Computed values

tetragonal CuCo2F6 (P42/mnm) by r2SCAN+U => mean Bader charge (Cu) 1.43 e, mean Bader charge (Co) 1.57 e, mean Bader charge (F) -0.76 e
tetragonal ScTiRuRh (P4mm) by r2SCAN => mean Bader charge (Sc) 1.53 e, mean Bader charge (Ti) 1.47 e, mean Bader charge (Ru) -1.53 e, mean Bader charge (Rh) -1.47 e